Calculated properties

Calculations on the (010) surface of NbPtSi [Pnma] (5.7 Å film) with BEEF-vdW (remark: doubtful: it includes the strain energy of another functional's geometry) yield a γ_surf of 2.38 J/m^2. Calculations on a (11-20)-oriented Mg4Pt2GaGe surface [P-6m2] (8.7 Å film) with SevenNet-0 (machine-learned potential) yield a γ_surf of 0.78 J/m^2. With r2SCAN, we obtain for the (101) surface of ErV2Ga4 [I4/mmm] (4.0 Å film) a γ_surf of 1.44 J/m^2. With r2SCAN, we obtain for a (111)-oriented AuCu3-type TmIn3 surface (5.3 Å film) (remark: doubtful: the cell isn't fully relaxed) a γ_surf of 0.75 J/m^2. Calculations on a (11-20)-oriented SrGa5 surface [P6/mmm] (9.1 Å film) with HSEsol (remark: doubtful: it includes the strain energy of another functional's geometry) yield a γ_surf of 0.72 J/m^2. With PBEsol, we obtain for a (100)-oriented TiV2WN2 surface [Imm2] (3.9 Å film) a γ_surf of 2.07 J/m^2. With HSE06, we obtain for the (11-20) surface of Mg2Cd2S3Te [R3m] (4.2 Å film) a γ_surf of 0.31 J/m^2. With PBEsol, we obtain for a (10-11)-oriented YZr3 surface [P6_3/mmc] (7.7 Å film) a γ_surf of 1.49 J/m^2. With LDA, we obtain for a (010)-oriented ordered Zr0.5Ti1.5N surface [Amm2] (13.9 Å film) (remark: doubtful: it includes the strain energy of another functional's geometry) a γ_surf of 2.48 J/m^2. With WC, we obtain for a (100)-oriented CoNi2Al4 surface [C2/m] (8.8 Å film) (remark: doubtful: it includes the strain energy of another functional's geometry) a γ_surf of 1.77 J/m^2. With PBEsol, we obtain for the (0001) surface of Ag4Cu [R-3m] (11.4 Å film) a γ_surf of 0.97 J/m^2. With LAK, we obtain for the (11-20) surface of InBiSe2 [R3m] (8.4 Å film) (remark: doubtful: it includes the strain energy of another functional's geometry) a γ_surf of 0.20 J/m^2. With LDA, we obtain for a (101)-oriented cobalt digermanide surface [I4/mcm] (7.5 Å film) (remark: doubtful: it includes the strain energy of another functional's geometry) a γ_surf of 1.28 J/m^2. With MACE-MPA-0 (machine-learned potential), we obtain for a (10-11)-oriented Ti7Co6 surface [R-3m] (4.2 Å film) (remark: doubtful: this method may have relaxed the cell to another structure than the given one) a γ_surf of 2.25 J/m^2. Calculations on a (11-20)-oriented BaGa surface [P6_3/mmc] (14.0 Å film) with PET-MAD-S 1.6 (machine-learned potential) yield a γ_surf of 0.61 J/m^2. With r2SCAN+SOC, we obtain for the (100) surface of Pt2GeSn [Pmmn] (7.9 Å film) (remark: doubtful: it includes the strain energy of another functional's geometry) a γ_surf of 1.10 J/m^2. Calculations on a (100)-oriented NiAl2 surface [I4/mmm] (10.0 Å film) with PET-MAD-S 1.6 (machine-learned potential) yield a γ_surf of 1.71 J/m^2. With LDA, we obtain for a (100)-oriented TlFeSe2 surface [C2/m] (15.4 Å film) (remark: not the ground state; doubtful: it includes the strain energy of another functional's geometry) a γ_surf of 0.32 J/m^2. Calculations on a (100)-oriented RbAu2PSe4 surface [I222] (12.8 Å film) with LDA yield a γ_surf of 0.36 J/m^2. Calculations on a (100)-oriented ordered Cd0.2Zn0.8S0.6Se0.4 surface [I-4m2] (3.9 Å film) with vdW-DF-C09 (remark: doubtful: it includes the strain energy of another functional's geometry) yield a γ_surf of 0.59 J/m^2. With LDA, we obtain for a (100)-oriented RbSrSb surface [P4/nmm] (5.6 Å film) (remark: doubtful: it includes the strain energy of another functional's geometry) a γ_surf of 0.33 J/m^2. With PET-MAD-S 1.6 (machine-learned potential), we obtain for the (001) surface of TaRh2 [Cmcm] (5.8 Å film) a γ_surf of 2.71 J/m^2. With BEEF-vdW, we obtain for a (001)-oriented Sr2Pt2Al3 surface [C2/m] (19.4 Å film) (remark: doubtful: it includes the strain energy of another functional's geometry) a γ_surf of 1.00 J/m^2. Calculations on a (11-20)-oriented 1T-palladium diselenide surface [P-3m1] (3.8 Å film) with PBEsol yield a γ_surf of 0.60 J/m^2.